First-principles data

We ran transition-state theory on PBEsol with r2SCAN+rVV10's prefactor on a single Cu adatom on the Mo(110) surface whose outermost layer is one-quarter Bi (remark: not checked against measurements; the added element's arrangement is assumed) and found that its per-path rate constant for hopping in the lowest-barrier direction at 25 °C is 1.7 s⁻¹, its per-path rate constant for hopping in the lowest-barrier direction at 100 °C is 610 s⁻¹, its per-path rate constant for hopping in the lowest-barrier direction at 250 °C is 500000 s⁻¹ and its per-path rate constant for hopping in the lowest-barrier direction at 400 °C is 2.1e+07 s⁻¹.
When the close-packed ledges of alternating A and B character on the (0001) surface plane of titanium (P6_3/mmc) (average of the two alternating single-layer steps on the unreconstructed stepped (01-14) surface with 5.0 Å wide terraces) is calculated with LDA on rescaled PBEsol geometries (remark: the same calculation in r2SCAN+rVV10 missed its lab check), the step energy per repeat unit along the edge is 286 meV and the formation energy per unit length of step edge is 99.9 meV/Å.